DFT results

According to r2SCAN with a full core hole, an O atom (neighbours Ga at 1.85 Å (which has 4 O), Ga at 1.88 Å (4 O), Ga at 1.92 Å (4 O); 2.38 Å from the defect) at an O vacancy (charge +2; the missing O was bonded to 3 Ga; nearest metals Ga at 2.4 Å, Ga at 2.4 Å, Ga at 3.0 Å, Ga at 3.2 Å and Ga at 3.5 Å) in a-Ga₂O₃ (remark: such values missed their lab check; a learned potential made the glass; includes a lasting rearrangement of the glass) has a shift of the onset of the O K-edge absorption (relative to the same atom without the defect) of -0.01 eV and a shift of the centroid of the O K-edge absorption (relative to the same atom without the defect) of -0.50 eV. According to r2SCAN with a full core hole, an O atom (neighbours Ga at 1.95 Å (which has 4 O), In at 2.10 Å (6 O), In at 2.12 Å (6 O); 3.27 Å from the defect) at an O vacancy (charge 0; the missing O was bonded to 1 Ga and 2 Zn; nearest metals Ga at 1.6 Å, Zn at 1.7 Å, Zn at 1.7 Å, Zn at 3.0 Å and Zn at 3.2 Å) in amorphous oxide with a metal composition of In:Ga:Zn = 5:1:3 (remark: such values missed their lab check; a learned potential made the glass) has a shift of the onset of the O K-edge absorption (relative to the same atom without the defect) of -0.24 eV and a shift of the centroid of the O K-edge absorption (relative to the same atom without the defect) of 0.10 eV. According to LAK with a full core hole on r2SCAN geometries, an O atom (neighbours Ga at 1.90 Å (which has 4 O), Ga at 1.90 Å (4 O), Zn at 2.09 Å (4 O), Zn at 2.20 Å (5 O); 2.72 Å from the defect) at an O vacancy (charge +2; the missing O was bonded to 1 Ga and 3 Zn; nearest metals Zn at 2.1 Å, Zn at 2.6 Å, Zn at 2.7 Å, Ga at 2.9 Å and In at 3.5 Å) in amorphous InGaZnO4 (remark: such values missed their lab check; a learned potential made the glass) has a shift of the onset of the O K-edge absorption (relative to the same atom without the defect) of -0.27 eV and a shift of the centroid of the O K-edge absorption (relative to the same atom without the defect) of 0.08 eV. At the r2SCAN with half a core hole level, an O atom (neighbours Ga at 1.90 Å (which has 4 O), In at 2.09 Å (5 O), In at 2.29 Å (6 O), In at 2.29 Å (4 O); 2.69 Å from the defect) at an O vacancy (charge 0; the missing O was bonded to 3 In; nearest metals In at 2.0 Å, In at 2.1 Å, In at 2.3 Å, In at 2.9 Å and Zn at 3.2 Å) in amorphous In-Ga-Zn oxide (In:Ga:Zn = 10:1:1) (remark: such values missed their lab check; a learned potential made the glass; it may ionize in a larger cell) shows a shift of the onset of the O K-edge absorption (relative to the same atom without the defect) of -1.02 eV and a shift of the centroid of the O K-edge absorption (relative to the same atom without the defect) of -0.44 eV. At the r2SCAN with half a core hole level, an O atom (neighbours In at 2.05 Å (which has 4 O), In at 2.07 Å (6 O), In at 2.10 Å (5 O); 2.6 Å from the defect) at an O vacancy (charge 0; the missing O was bonded to 1 In, 1 Ga and 1 Zn; nearest metals Ga at 1.5 Å, Zn at 1.6 Å, In at 2.1 Å, In at 3.2 Å and In at 3.4 Å) in amorphous oxide with a metal composition of In:Ga:Zn = 4:2:3 (remark: such values missed their lab check; a learned potential made the glass) shows a shift of the onset of the O K-edge absorption (relative to the same atom without the defect) of -0.32 eV and a shift of the centroid of the O K-edge absorption (relative to the same atom without the defect) of -0.32 eV. At the r2SCAN with half a core hole level, an O atom (neighbours Ga at 1.88 Å (which has 4 O), Ga at 1.94 Å (4 O), In at 2.16 Å (5 O), Zn at 2.29 Å (4 O); 2.33 Å from the defect) at an O vacancy (charge +2; the missing O was bonded to 2 Ga and 1 Zn; nearest metals Zn at 2.2 Å, Ga at 2.3 Å, Ga at 2.3 Å, Ga at 3.0 Å and Ga at 3.2 Å) in amorphous oxide with a metal composition of In:Ga:Zn = 1:2:1 (remark: such values missed their lab check; a learned potential made the glass) shows a shift of the onset of the O K-edge absorption (relative to the same atom without the defect) of -0.07 eV and a shift of the centroid of the O K-edge absorption (relative to the same atom without the defect) of -0.47 eV. At the r2SCAN with half a core hole level, an O atom (of a hydroxyl; neighbours In at 2.14 Å (which has 6 O), In at 2.34 Å (6 O), In at 2.43 Å (5 O); H at 0.969 Å; 0.97 Å from the defect) at interstitial H (charge +1; as a hydroxyl; nearest metals In at 2.5 Å, In at 2.8 Å, In at 2.9 Å, In at 3.1 Å and In at 3.1 Å) in amorphous In-Ga-Zn oxide (In:Ga:Zn = 3:1:1) (remark: such values missed their lab check; a learned potential made the glass) shows a shift of the onset of the O K-edge absorption (relative to the same atom without the defect) of 2.41 eV and a shift of the centroid of the O K-edge absorption (relative to the same atom without the defect) of 1.47 eV. At the LAK with a full core hole on r2SCAN geometries level, an O atom (of a hydroxyl; neighbours Zn at 1.94 Å (which has 4 O), In at 2.06 Å (5 O); H at 0.979 Å; 0.98 Å from the defect) at interstitial H (charge +1; as a hydroxyl; nearest metals Zn at 2.5 Å, Zn at 2.5 Å, Zn at 2.5 Å, In at 2.6 Å and In at 2.7 Å) in amorphous In-Ga-Zn oxide (In:Ga:Zn = 2:1:2) (remark: such values missed their lab check; a learned potential made the glass; the structure isn't a minimum in HSE06) shows a shift of the onset of the O K-edge absorption (relative to the same atom without the defect) of 1.31 eV and a shift of the centroid of the O K-edge absorption (relative to the same atom without the defect) of 1.10 eV. At the r2SCAN with a full core hole level, an O atom (of a hydroxyl; neighbours In at 2.15 Å (which has 6 O), In at 2.18 Å (6 O), In at 2.54 Å (6 O); H at 0.993 Å; 0.99 Å from the defect) at interstitial H (charge +1; as a hydroxyl; nearest metals In at 2.6 Å, Zn at 2.6 Å, In at 2.7 Å, In at 2.9 Å and In at 3.0 Å) in amorphous In-Zn mixed oxide with a molar In-to-Zn ratio of 1:1 (remark: such values missed their lab check; a learned potential made the glass; includes a lasting rearrangement of the glass) shows a shift of the onset of the O K-edge absorption (relative to the same atom without the defect) of 1.91 eV and a shift of the centroid of the O K-edge absorption (relative to the same atom without the defect) of 1.65 eV. At the r2SCAN with half a core hole level, an O atom (neighbours Ga at 1.84 Å (which has 3 O), Zn at 1.96 Å (4 O), In at 2.07 Å (6 O); 3.0 Å from the defect) at an O vacancy (charge 0; the missing O was bonded to 1 Ga and 2 Zn; nearest metals Zn at 1.5 Å, Ga at 1.6 Å, Zn at 1.8 Å, Zn at 3.4 Å and In at 3.6 Å) in amorphous oxide with a metal composition of In:Ga:Zn = 1:1:4 (remark: such values missed their lab check; a learned potential made the glass) shows a shift of the onset of the O K-edge absorption (relative to the same atom without the defect) of -0.85 eV and a shift of the centroid of the O K-edge absorption (relative to the same atom without the defect) of 0.07 eV. According to r2SCAN with half a core hole, an O atom (neighbours Ga at 1.81 Å (which has 3 O), Ga at 1.90 Å (4 O), Zn at 2.09 Å (4 O); 2.7 Å from the defect) at an O vacancy (charge +2; the missing O was bonded to 2 Ga and 1 Zn; nearest metals Ga at 2.3 Å, Zn at 2.7 Å, Ga at 3.2 Å, Ga at 3.4 Å and Zn at 3.5 Å) in amorphous oxide with a metal composition of In:Ga:Zn = 1:3:2 (remark: such values missed their lab check; a learned potential made the glass) has a shift of the onset of the O K-edge absorption (relative to the same atom without the defect) of -1.12 eV and a shift of the centroid of the O K-edge absorption (relative to the same atom without the defect) of -0.27 eV. According to r2SCAN with a full core hole, an O atom (of a hydroxyl; neighbours Zn at 1.97 Å (which has 5 O), In at 2.10 Å (6 O); H at 1.011 Å; 1.01 Å from the defect) at interstitial H (charge +1; as a hydroxyl; nearest metals Zn at 2.3 Å, In at 2.5 Å, Zn at 2.7 Å, Zn at 2.7 Å and Zn at 2.8 Å) in amorphous In-Zn mixed oxide with a molar In-to-Zn ratio of 1:3 (remark: such values missed their lab check; a learned potential made the glass; includes a lasting rearrangement of the glass) has a shift of the onset of the O K-edge absorption (relative to the same atom without the defect) of 1.26 eV and a shift of the centroid of the O K-edge absorption (relative to the same atom without the defect) of 1.33 eV. At the r2SCAN with a full core hole level, an O atom (neighbours Ga at 1.96 Å (which has 4 O), In at 2.11 Å (5 O), In at 2.16 Å (5 O), In at 2.65 Å (6 O); 1.96 Å from the defect) at an O vacancy (charge +2; the missing O was bonded to 3 In and 1 Ga; nearest metals In at 2.2 Å, In at 2.3 Å, In at 2.4 Å, Ga at 2.4 Å and In at 3.1 Å) in amorphous In-Ga-Zn oxide (In:Ga:Zn = 4:1:1) (remark: such values missed their lab check; a learned potential made the glass) shows a shift of the onset of the O K-edge absorption (relative to the same atom without the defect) of -0.42 eV and a shift of the centroid of the O K-edge absorption (relative to the same atom without the defect) of -0.39 eV. According to LAK with a full core hole on r2SCAN geometries, an O atom (neighbours Zn at 1.94 Å (which has 3 O), In at 2.09 Å (6 O), In at 2.16 Å (6 O); 3.1 Å from the defect) at an O vacancy (charge 0; the missing O was bonded to 1 In, 1 Ga and 1 Zn; nearest metals Zn at 1.5 Å, Ga at 1.7 Å, In at 2.7 Å, Zn at 3.2 Å and Zn at 3.4 Å) in amorphous oxide with a metal composition of In:Ga:Zn = 5:1:6 (remark: such values missed their lab check; a learned potential made the glass; it may ionize in a larger cell) has a shift of the onset of the O K-edge absorption (relative to the same atom without the defect) of -0.26 eV and a shift of the centroid of the O K-edge absorption (relative to the same atom without the defect) of 0.12 eV. At the LAK with a full core hole on r2SCAN geometries level, an O atom (neighbours Ga at 2.01 Å (which has 5 O), In at 2.03 Å (4 O), In at 2.27 Å (5 O), In at 2.27 Å (5 O); 2.59 Å from the defect) at an O vacancy (charge 0; the missing O was bonded to 4 In; nearest metals In at 1.7 Å, In at 1.9 Å, In at 2.4 Å, In at 2.7 Å and In at 3.6 Å) in amorphous In-Ga-Zn oxide (In:Ga:Zn = 2:1:1) (remark: such values missed their lab check; a learned potential made the glass) shows a shift of the onset of the O K-edge absorption (relative to the same atom without the defect) of -0.42 eV and a shift of the centroid of the O K-edge absorption (relative to the same atom without the defect) of -0.22 eV. According to LAK with a full core hole on r2SCAN geometries, an O atom (neighbours Ga at 1.93 Å (which has 4 O), In at 2.08 Å (5 O), In at 2.22 Å (6 O), In at 2.32 Å (6 O); 2.05 Å from the defect) at an O vacancy (charge +2; the missing O was bonded to 4 In; nearest metals In at 2.1 Å, In at 2.2 Å, In at 2.5 Å, In at 2.7 Å and Ga at 3.7 Å) in amorphous In-Ga oxide (In:Ga = 1:1) (remark: such values missed their lab check; a learned potential made the glass) has a shift of the onset of the O K-edge absorption (relative to the same atom without the defect) of 0.08 eV and a shift of the centroid of the O K-edge absorption (relative to the same atom without the defect) of -0.13 eV. According to r2SCAN with half a core hole, an O atom (neighbours Zn at 1.85 Å (which has 3 O), Zn at 1.90 Å (4 O), Zn at 1.94 Å (4 O); 2.81 Å from the defect) at an O vacancy (charge 0; the missing O was bonded to 1 In, 1 Ga and 1 Zn; nearest metals Ga at 1.7 Å, In at 1.8 Å, Zn at 2.5 Å, Zn at 3.3 Å and Zn at 3.5 Å) in amorphous oxide with a metal composition of In:Ga:Zn = 1:3:6 (remark: such values missed their lab check; a learned potential made the glass) has a shift of the onset of the O K-edge absorption (relative to the same atom without the defect) of -0.44 eV and a shift of the centroid of the O K-edge absorption (relative to the same atom without the defect) of -0.14 eV.